DFT results

PBEsol gives Li2SnGeAs2 (space group P1) a mass density of 4.901 g/cm³, an average nearest-neighbor distance ⟨d<sub>NN</sub>⟩ of 2.623 angstrom, a unit-cell parameter a of 3.796 angstrom, a b lattice parameter of 5.317 angstrom, a unit-cell parameter c of 6.927 angstrom and an average Li-site bond length (4 nearest neighbors) of 2.763 angstrom.
r2SCAN+rVV10 gives Ti2SSe3 (space group P-3m1) a mass density of 4.720 g/cm³, an average nearest-neighbor distance ⟨d<sub>NN</sub>⟩ of 2.496 angstrom, a unit-cell parameter a of 7.001 angstrom, a unit-cell parameter c of 6.045 angstrom and an average Ti-site bond length (6 nearest neighbors) of 2.517 angstrom.
r2SCAN predicts that Mg2NCl (space group P63/mmc) has a mass density of 2.936 g/cm³, an average nearest-neighbor distance ⟨d<sub>NN</sub>⟩ of 2.291 angstrom, a unit-cell parameter a of 3.288 angstrom, a unit-cell parameter c of 11.85 angstrom and an average Mg-site bond length (3 nearest neighbors) of 2.144 angstrom.
r2SCAN predicts that Nb2VZn (space group P4/mmm) has a mass density of 7.923 g/cm³, an average nearest-neighbor distance ⟨d<sub>NN</sub>⟩ of 2.731 angstrom, a unit-cell parameter a of 3.248 angstrom, a unit-cell parameter c of 6.002 angstrom and an average Nb-site bond length (14 nearest neighbors) of 2.925 angstrom.
r2SCAN gives CuInTe2 (space group I-42d) a mass density of 5.936 g/cm³, an average nearest-neighbor distance ⟨d<sub>NN</sub>⟩ of 2.646 angstrom, a unit-cell parameter a of 6.233 angstrom, a unit-cell parameter c of 12.49 angstrom and an average distance d<sub>avg</sub> from Cu to the 4 nearest atoms of 2.585 angstrom. Experimentally, it has a density of 6.1 g/cm³ (chalcopyrite) and a = 6.179, c = 12.36 Å (tetragonal).
PBEsol gives Ti<sub>3</sub>Ta (space group Cmcm) a mass density of 7.981 g/cm³, an average nearest-neighbor distance ⟨d<sub>NN</sub>⟩ of 2.762 angstrom, a unit-cell parameter a of 6.517 angstrom, a b lattice parameter of 9.488 angstrom, a unit-cell parameter c of 4.368 angstrom and an average Ta-site bond length (10 nearest neighbors) of 2.841 angstrom.
r2SCAN predicts that wurtzite ZnO (space group P63mc) has a mass density of 5.721 g/cm³, an average nearest-neighbor distance ⟨d<sub>NN</sub>⟩ of 1.970 angstrom, a unit-cell parameter a of 3.235 angstrom, a unit-cell parameter c of 5.212 angstrom and an average Zn-site bond length (4 nearest neighbors) of 1.972 angstrom. As measured, it has a density of 5.68 g/cm³ (zincite, specific gravity) and a = 3.24, c = 5.196 Å (wurtzite).
HSE06 predicts that CsAuO<sub>2</sub> (space group C2/m) has a mass density of 7.131 g/cm³, an average nearest-neighbor distance ⟨d<sub>NN</sub>⟩ of 2.280 angstrom, a unit-cell parameter a of 8.740 angstrom, a b lattice parameter of 3.169 angstrom, a unit-cell parameter c of 7.590 angstrom and an interaxial angle β in the conventional cell of 126.7 deg.
r2SCAN predicts that Ag<sub>4</sub>Zn<sub>2</sub>InGa (space group Cmmm) has a mass density of 9.101 g/cm³, an average nearest-neighbor distance ⟨d<sub>NN</sub>⟩ of 2.862 angstrom, a unit-cell parameter a of 5.818 angstrom, a b lattice parameter of 7.969 angstrom, a unit-cell parameter c of 5.877 angstrom and an average distance d<sub>avg</sub> from In to the 12 nearest atoms of 2.901 angstrom.
r2SCAN predicts that SnSi<sub>9</sub> (space group R3m) has a mass density of 2.876 g/cm³, an average nearest-neighbor distance ⟨d<sub>NN</sub>⟩ of 2.372 angstrom, a unit-cell parameter a of 3.924 angstrom, a unit-cell parameter c of 48.25 angstrom and an average Sn-site bond length (4 nearest neighbors) of 2.520 angstrom.
HSE06 predicts that Al<sub>5</sub>AgSe<sub>8</sub> (space group F-43m) has a mass density of 4.751 g/cm³, an average nearest-neighbor distance ⟨d<sub>NN</sub>⟩ of 2.482 angstrom, a unit-cell parameter a of 10.69 angstrom and an average distance d<sub>avg</sub> from Al to the 4 nearest atoms of 2.516 angstrom.
r2SCAN gives Ti<sub>5</sub>Ir<sub>4</sub>Al (space group P4/mmm) a mass density of 11.38 g/cm³, an average nearest-neighbor distance ⟨d<sub>NN</sub>⟩ of 2.686 angstrom, a unit-cell parameter a of 3.231 angstrom, a unit-cell parameter c of 14.47 angstrom and an average Ir-site bond length (8 nearest neighbors) of 2.696 angstrom.
r2SCAN predicts that Y<sub>2</sub>Hf<sub>2</sub>RuIr<sub>3</sub> (space group I4mm) has a mass density of 13.56 g/cm³, an average nearest-neighbor distance ⟨d<sub>NN</sub>⟩ of 2.834 angstrom, a unit-cell parameter a of 4.583 angstrom, a unit-cell parameter c of 14.14 angstrom, an average distance d<sub>avg</sub> from Ir to the 13 nearest atoms of 3.027 angstrom and an average distance d<sub>avg</sub> from Ru to the 13 nearest atoms of 3.016 angstrom.
r2SCAN predicts that AgNiZn<sub>2</sub> (space group P4/mmm) has a mass density of 9.128 g/cm³, an average nearest-neighbor distance ⟨d<sub>NN</sub>⟩ of 2.634 angstrom, a unit-cell parameter a of 3.919 angstrom, a unit-cell parameter c of 3.522 angstrom and an average Ag-site bond length (8 nearest neighbors) of 2.634 angstrom.
HSE06 gives Ag3In2I5 (space group C2/m) a mass density of 5.764 g/cm³, an average nearest-neighbor distance ⟨d<sub>NN</sub>⟩ of 3.009 angstrom, a unit-cell parameter a of 15.00 angstrom, a b lattice parameter of 4.455 angstrom, a unit-cell parameter c of 12.09 angstrom and an interaxial angle β in the conventional cell of 122.1 deg.
r2SCAN predicts that TaZrN<sub>2</sub> (space group Pmc2<sub>1</sub>) has a mass density of 9.024 g/cm³, an average nearest-neighbor distance ⟨d<sub>NN</sub>⟩ of 2.083 angstrom, a unit-cell parameter a of 3.342 angstrom, a b lattice parameter of 5.724 angstrom, a unit-cell parameter c of 5.774 angstrom and an average Zr-site bond length (4 nearest neighbors) of 2.161 angstrom.